| Formula | Symmetry | Method | Remark | ε$_{s}$ | expt. |
|---|---|---|---|---|---|
| Na$_{2}$TaNbO$_{6}$ | #146 | DFT (r2SCAN) | - | 57 | - |
| BeCu2Cl4 | I-42m | DFT-PBEsol | - | 6 | - |
| RbGeH$_{3}$ | #11 | DFT-PBEsol | - | 7 | - |
| ZnGeWO$_{6}$ | #163 | DFT-PBEsol | - | 31 | - |
| Al6N4AsP | Cm | DFT-PBEsol | - | 13 | - |
| HgZn$_{3}$Se$_{4}$ | #31 | DFT-PBEsol | doubtful | 12 | - |
| ZnCdSn2O6 | R3 | DFT-PBEsol | doubtful | 15 | - |
| Li$_{8}$Te$_{3}$SeO$_{16}$ | #3 | DFT-PBEsol | - | 10 | - |
| MgWO$_{4}$ | #88 | DFT-PBEsol | - | 22 | MgWO4 (P2/c): static permittivity = 18 (298 K, eps11 component, 5-500 kHz) |
| La$_{2}$S$_{2}$Po | #164 | DFT-PBEsol | - | 16 | - |
| K$_{3}$InF$_{4}$ | #160 | DFT-PBEsol | - | 9 | - |
| GaAl$_{3}$As$_{2}$SbP | #6 | DFT-PBEsol | doubtful | 13 | - |
| SrUO4 | R-3m | DFT (r2SCAN) | - | 19 | - |
| Mg$_{3}$HgTeSe$_{3}$ | #160 | DFT-PBEsol | doubtful | 11 | - |
| Cs$_{2}$PbCl$_{6}$ | #164 | DFT-PBEsol | - | 7 | - |
| thortveitite-type In$_{2}$Si$_{2}$O$_{7}$ | - | DFT-PBEsol | - | 9 | - |